DFT results

Compound; Symmetry; System; Functional; Remark; Net moment [μB per atom]; measured
Cu4NpO5; I4/m; -; PBEsol+SOC; -; 0.07; -
VSeS; Pm; -; rev-vdW-DF2; -; 0.11; -
Zr3Co3Zn2Hg; Amm2; (001) plane strained biaxially by -3%; r2SCAN; -; 0.22; -
Mn2Fe3Co2; Cm; -; HLE17; -; 2.61; -
RuCo3Ag; R3m; -; r2SCAN; -; 1.26; -
C38-type MnAlGe; -; (001) plane strained biaxially by -0.75%; HISS; -; 1.08; unstrained MnAlGe (Cu2Sb type, P4/nmm): saturation moment per atom = 0.567 μB (spontaneous moment)
FeSi2; I4/mmm; -; PBEsol+SOC; -; 0.25; -
Co5Pd4Ni; P3m1; -; PBEsol; doubtful; 1.09; -
HfVS3Te; P3m1; -3% biaxial strain in the (0001) plane; rev-vdW-DF2; -; 0.16; -
Hf3MnPd12; P4/mmm; -; LDA; -; 0.27; -
Ni2PdAl; P4/mmm; with the lattice vectors of PdPt2Al; r2SCAN; -; 0.23; -
Zn4MnSe4Te; I-4; -; PBEsol+SOC; -; 0.50; -
Co4Ni; Immm; +1.6% biaxial strain in the (100) plane, other dimensions held; BEEF-vdW; -; 1.48; -
CoPt7; I4/mmm; +1.6% biaxial strain in the (001) plane, other dimensions held; PBEsol; -; 0.46; -
VPt3Se4Te4; P3m1; spins alternating (10-10) planes; rVV10; -; 0.00; -
CuAlF5; Immm; -; TM; -; 0.14; -